Simulation summary

(111)-oriented Ba3 O12 Sc2 Te2 surface in P4̄m2, tetragonal by r2SCAN → specific surface energy 1.22 J m⁻²
LaF3 in Pnma, (010) surface by r2SCAN → specific surface energy 0.60 J m⁻²